DFT results

When the reaction O-[C4H12NSi]* + AlMe2(OiPr) → O-AlMe(OiPr)* + [C4H12NSi]Me (AlMe2(OiPr) = isopropoxodimethylaluminium) at a full inhibitor layer of bis(dimethylamino)dimethylsilane (bound by SiMe2(NMe2)2 + H* → SiC4H12N* + C2H7N; 2.1 per nm²) on amorphous SiO2 surface with an OH density of 4.1 nm⁻² (supercell area of 1.45 nm²) is calculated with HSE06-D3(BJ)//r2SCAN+rVV10 (remark: not checked against measurements; one patch of a glass that a learned potential made; the slab has a lower form), the ETS relative to the separated reactants is 0.69 eV, the activation barrier relative to the adsorbed state is 2.06 eV, the adsorbed-product state energy with respect to the isolated reactants is -1.48 eV and the ΔE_rxn (separated reactants → separated products) is -0.25 eV.